DFT results

Crystal; Symmetry; experiment; Method; Total magnetic moment per atom [μB/atom]
cubic Na3Sb; -; -; r2SCAN+rVV10; 0.00
Na2Gd2MgS5; Cmcm; -; DFT (PBE); 0.00
iron boride Fe4B; P4/mbm; Fe4B (amorphous): saturation moment per atom 1.6 μB (approximate value, per Fe atom); r2SCAN meta-GGA; 1.94
NaMo2O4; P21/m; -; r2SCAN+rVV10; 0.00
Cs2KZn3As3; P63/mcm; -; r2SCAN+rVV10; 0.00
rubidium gold bromide RbAuBr3; C2/m; -; r2SCAN meta-GGA; 0.00
MgMnWBr7; P2; -; r2SCAN+U+rVV10; 0.00
Ag4TeS; P2_1; -; r2SCAN+rVV10; 0.00